DFT results

Crystal, Space group, Functional, Remark, Result, lab value
ZrSi5N8, "R-3m, No. 166", SevenNet-l3i5+D3(BJ) (machine-learned potential), -, Voigt–Reuss–Hill shear modulus 172.3 GPa; VRH-averaged elastic modulus E 426.3 GPa; elastic modulus C11 522.2 GPa; elastic modulus C12 163.8 GPa; elastic modulus C13 139.5 GPa; elastic modulus C33 502.4 GPa, -
Co-Ni-Al compound Co2Ni5Al7, "P2/m, No. 10", MACE-MPA-0 (machine-learned potential), -, Voigt–Reuss–Hill shear modulus 79.84 GPa; VRH-averaged elastic modulus E 207.9 GPa, -
vanadium platinum silicide VPt2Si3, "Pmc21, No. 26", MACE-MPA-0 (machine-learned potential), -, Voigt–Reuss–Hill shear modulus 76.41 GPa; VRH-averaged elastic modulus E 199.8 GPa; isotropic Poisson ratio (VRH) 0.307; longitudinal wave speed cL in a polycrystal 5.228 km/s; isotropic aggregate VS 2.758 km/s; Debye temperature derived from elastic moduli 376.7 K, -
cubic RbMnF3, -, PET-OMat-S (machine-learned potential), -, Voigt–Reuss–Hill shear modulus 29.18 GPa; VRH-averaged elastic modulus E 75.34 GPa; isotropic Poisson ratio (VRH) 0.291; longitudinal wave speed cL in a polycrystal 4.920 km/s; isotropic aggregate VS 2.671 km/s; Debye temperature derived from elastic moduli 351.9 K, "shear modulus = 34 GPa (cubic perovskite), Poisson's ratio = 0.283 (cubic perovskite, 295 K, Hill average of single-crystal elastic constants, ultrasonic pulse), longitudinal speed of sound = 5.12 km/s (perovskite structure, polycrystal), transverse speed of sound = 2.811 km/s (perovskite (cubic), 295 K, Hill average from single-crystal constants, ultrasonic pulse), Debye temperature = 376.7 K (perovskite (cubic), 300 K, from elastic constants, from room-temperature elastic constants, Hill average, ultrasonic pulse)"
Fe-Pd-Cu-Al compound FePd3Cu3Al, "P-4m2, No. 115", EAM (force field), -, Voigt–Reuss–Hill shear modulus 37.05 GPa; VRH-averaged elastic modulus E 102.0 GPa; elastic modulus C11 163.4 GPa; elastic modulus C12 123.9 GPa; elastic modulus C13 127.1 GPa; elastic modulus C33 159.3 GPa, -
sodium gold chloride NaAuCl2, "P4/mmm, No. 123", PET-OMat-S (machine-learned potential), -, Voigt–Reuss–Hill shear modulus 4.73 GPa; VRH-averaged elastic modulus E 13.60 GPa; elastic modulus C11 42.10 GPa; elastic modulus C12 27.32 GPa; elastic modulus C13 34.08 GPa; elastic modulus C33 56.02 GPa, -
GaIn2N2As, "P3m1, No. 156", MACE-MPA-0 (machine-learned potential), -, Voigt–Reuss–Hill shear modulus 33.77 GPa; VRH-averaged elastic modulus E 89.73 GPa; elastic modulus C11 148.0 GPa; elastic modulus C12 63.97 GPa; elastic modulus C13 55.31 GPa; elastic modulus C33 140.7 GPa, -
hafnium zirconium titanium selenide Hf2Zr2TiSe10, "R-3m, No. 166", SevenNet-l3i5 (machine-learned potential), doubtful: it relaxed to a cell whose proportions differ from the given one's by over 8%, Voigt–Reuss–Hill shear modulus 30.90 GPa; VRH-averaged elastic modulus E 82.29 GPa; elastic modulus C11 228.5 GPa; elastic modulus C12 76.81 GPa; elastic modulus C13 61.45 GPa; elastic modulus C33 60.83 GPa, -
Hg4S2SeTe, "P3m1, No. 156", Stillinger-Weber (force field), -, Voigt–Reuss–Hill shear modulus 17.91 GPa; VRH-averaged elastic modulus E 48.42 GPa; elastic modulus C11 76.42 GPa; elastic modulus C12 43.12 GPa; elastic modulus C13 41.09 GPa; elastic modulus C33 87.98 GPa, -
tantalum tungsten titanium carbide Ta4WTi2C7, "Cm, No. 8", PET-OMAD-S (machine-learned potential), -, Voigt–Reuss–Hill shear modulus 161.8 GPa; VRH-averaged elastic modulus E 409.0 GPa; isotropic Poisson ratio (VRH) 0.264; longitudinal wave speed cL in a polycrystal 6.426 km/s; isotropic aggregate VS 3.638 km/s; Debye temperature derived from elastic moduli 549.1 K, -
ZrTiSiGe, "Pmmm, No. 47", PET-OMAD-S (machine-learned potential), -, Voigt–Reuss–Hill shear modulus 36.31 GPa; VRH-averaged elastic modulus E 98.96 GPa; isotropic Poisson ratio (VRH) 0.363; longitudinal wave speed cL in a polycrystal 5.278 km/s; isotropic aggregate VS 2.450 km/s; Debye temperature derived from elastic moduli 323.0 K, -
Ru4GeSn3, R3, SevenNet-l3i5 (machine-learned potential), -, Voigt–Reuss–Hill shear modulus 37.06 GPa; VRH-averaged elastic modulus E 101.5 GPa; elastic modulus C11 184.3 GPa; elastic modulus C12 108.1 GPa; elastic modulus C13 87.17 GPa; elastic modulus C33 227.8 GPa, -